Calculated properties

HT-GePtTi(001), 15.0 Å film; r²SCAN+SOC; computed band gap 0.0 eV
intermetallic CaGa$_4$(010) in C2/m, 9.1 Å film; HSE06 (remark: doubtful: it includes the strain energy of another functional's geometry); surface formation energy 0.9 J m⁻²
S$_7$Se$_3$Sn$_3$Zr$_2$ in Cm, 2D sheet, 2 layers; HSE06+D3; mean distance to the closest neighbouring atom 2.574 angstrom; thickness excluding van der Waals radii 9.475 angstrom; average interlayer spacing 6.235 angstrom
calcium tin sulfide (CaSn$_2$S$_5$) in Pmmn; N12; harmonic average of the effective mass of holes over crystal directions 0.936 m0
Zr6CO2 in P-31m, (10-10) surface, 14.6 Å film; PBEsol; work function 3.1 eV
AsNi$_5$Te$_2$ in Fmmm; r²SCAN+D3(BJ) (remark: doubtful: two programs disagree under rev-vdW-DF2); average nearest-neighbor distance around Te (CN = 4) 2.484 angstrom
As$_3$Nb$_4$P$_3$Ta$_2$ in Cm, Si substituting for P (next to 5 Nb and 1 Ta), 1 in 9; HSE06; N(E) within ~0.4 eV of E$_F$ 0.173 states/eV per atom
Cd$_4$S$_4$SeSn(11$\bar{2}$0) in R3m, 5.8 Å film; PBEsol (remark: doubtful: the cell's symmetry or starting geometry may have kept it from a lower structure); work function 4.8 eV
barium titanium lead oxide (Ba$_3$Ti$_2$PbO$_9$) in Amm2, neutral O self-interstitial, 30-atom cell, from the pure elements; WC (remark: doubtful: it includes the strain energy of another functional's geometry); E$_{form}$ 2.4 eV
barium yttrium sulfide (BaY$_2$S$_3$) in P$\bar{3}$m1, Ta substituting for Y, 1 in 8; r2SCAN; N(E) within ~0.4 eV of E$_F$ 0.373 states/eV per atom
intermetallic Ni$_2$AuSn$_4$ in R$\bar{3}$m; PBEsol; N(E) within ~0.2 eV of E$_F$ 0.378 states/eV per atom
gold cobalt oxide (AuCoO$_2$) in P6$_3$/mmc, Zn substituting for Co, 1 in 8; r²SCAN+rVV10 (remark: doubtful: the moment doesn't fit the electron count, so bands are partly filled on this k-mesh); net spin magnetic moment per cell 0.749 μB; largest single-site spin moment (m$_{max}$) 0.057 μB
Ni4Cu in I4/m; PBEsol+DMFT; largest persistent d-electron local moment in the paramagnet 0.305 μB; maximum equal-time d-shell moment 1.024 μB; ratio of the quasiparticle effective mass to the band mass 2.227
MgSn5 in P-62m, (10-10) surface, 14.8 Å film; PBEsol (remark: doubtful); N(E) within ~0.2 eV of E$_F$ 0.467 states/eV per atom
CaNi4Si2 in P42/mnm; PBEsol; mean atomic volume 13 A^3/atom
Ba4MgCuGe4O14 in P-4; MACE-MPA-0 (machine-learned potential); incompressibility 70 GPa
BrClIn$_2$O$_8$Sb$_4$ in I4/mmm; rMS-RPBEl; electron effective mass 0.27 m0
Cs$_2$H$_5$N in Cm; r2SCAN; mean atomic volume 21 A^3/atom
ZrTiSb2 in P21; r²SCAN+SOC; N(E) within ~0.4 eV of E$_F$ 0.519 states/eV per atom
Cu2CdGeTe4 in I-42m, Bi substituting for Te, 5% Bi; r2SCAN; cell parameter a 6.184 angstrom; cell length c 12.01 angstrom; mean dopant-site bond length (CN = 4) 2.691 angstrom; change in average atomic volume 0.205 %
ordered Ga$_{0.5}$Al$_{0.5}$N, film with its surfaces parallel to the (010) planes, about 8 Å thick, with In for the outermost Ga; r2SCAN; computed band gap 1.8 eV
Hf5TiCN5 in Pm, neutral C-on-N antisite (site 4 of 5), 24-atom cell, from the pure elements; r²SCAN-L (remark: doubtful: it includes the strain energy of another functional's geometry); E$_{form}$ 1.2 eV
magnesium indium nitride (Mg$_6$In$_2$N) in Fm$\bar{3}$m, (111) surface plane, 20.4 Å film; HSE06; N(E) within ~0.2 eV of E$_F$ 0.354 states/eV per atom
LiLa2ReO6 in P21/c, (010) surface, 11.3 Å film; r²SCAN+rVV10; electron affinity (EA) 3.7 eV